Al2 Cu1 Ni1 (P2/m), -1% (001) biaxial strain | PET-OMat-S (machine-learned potential) | E<sub>strain</sub>: 2.128 meV atom⁻¹ | half-trace of the in-plane stress tensor (compression negative): -2.687 GPa
LiH (lithium hydride) (Fm-3m), under uniaxial strain of -1.5% in the [110] direction | PBE | E<sub>strain</sub>: 0.724 meV atom⁻¹ | tension-positive uniaxial stress: -1.498 GPa
In2 La1 Sn1 (P4/mmm), +1.5% (110) biaxial strain | PBE | E<sub>strain</sub>: 3.553 meV atom⁻¹ | half-trace of the in-plane stress tensor (compression negative): 1.372 GPa
Ge2 Ni1 Pt3 Si2 (Pm), under uniaxial strain of +1.2% in the [001] direction | PET-OMat-S (machine-learned potential) | E<sub>strain</sub>: 0.856 meV atom⁻¹ | tension-positive uniaxial stress: 1.416 GPa
beta-quartz silicon dioxide, under uniaxial strain of -0.75% in the [1-100] direction | non-SCC DFTB (tight binding) | E<sub>strain</sub>: 0.280 meV atom⁻¹ | tension-positive uniaxial stress: -0.916 GPa
Ge1 Pb1 Si14 (P-42m), under biaxial strain of +2% in the (100) plane, other dimensions fixed | PET-MAD-S 1.6 (machine-learned potential) | E<sub>strain</sub>: 9.511 meV atom⁻¹ | half-trace of the in-plane stress tensor (compression negative): 3.411 GPa
ordered Sc<sub>0.6</sub>In<sub>0.4</sub>N (I4/mmm), +1.5% (110) biaxial strain | PBEsol | E<sub>strain</sub>: 5.696 meV atom⁻¹ | half-trace of the in-plane stress tensor (compression negative): 5.194 GPa
Mo1 S1 Se1 (P-6m2), -2% (0001) biaxial strain | PBE+D3(BJ) | E<sub>strain</sub>: 12.50 meV atom⁻¹ | half-trace of the in-plane stress tensor (compression negative): -5.428 GPa
LuF<sub>3</sub> (lutetium trifluoride) (P-3m1), +1.5% shear deformation between [1-100] and [11-20] | PBEsol | E<sub>strain</sub>: 0.571 meV atom⁻¹ | shearing stress: 0.895 GPa
Ge1 Si8 Sn3 (Cm), under uniaxial strain of +2% in the [010] direction | PET-OMAD-S (machine-learned potential) | E<sub>strain</sub>: 2.722 meV atom⁻¹ | tension-positive uniaxial stress: 1.855 GPa
Ga1 Li2 Rh1 (F-43m), +3% (001) biaxial strain | PET-OMat-S (machine-learned potential) | E<sub>strain</sub>: 6.292 meV atom⁻¹ | half-trace of the in-plane stress tensor (compression negative): 2.574 GPa
perovskite potassium trifluorozincate, under uniaxial strain of +1% in the [001] direction | PBE+D3 | E<sub>strain</sub>: 0.372 meV atom⁻¹ | tension-positive uniaxial stress: 0.834 GPa